Computed values

* WAl intermetallic (space group P-6m2), on the lattice of TiAl: GGA-PBE mean nearest-neighbor separation 2.855 Å, mean distance d_avg of the 12 nearest atoms from the W site 2.867 Å
* Nb1 Se2 Te2 W1 (space group P3m1), +3% biaxial strain in the (0001) plane, other dimensions held: rev-vdW-DF2 mean nearest-neighbor separation 2.666 Å, shortest W–X distance (X in the first shell) 2.599 Å, distance from W to its farthest first-shell neighbor 2.758 Å
* NiSb3 (space group Im-3), on the lattice of RhSb3: GGA-PBE mean nearest-neighbor separation 2.625 Å, mean distance d_avg of the 6 nearest atoms from the Ni site 2.625 Å
* LiAg2Tl intermetallic (space group I4/mmm), on the lattice of LiPd2Tl: GGA-PBE mean nearest-neighbor separation 2.822 Å, mean distance d_avg of the 12 nearest atoms from the Ag site 2.870 Å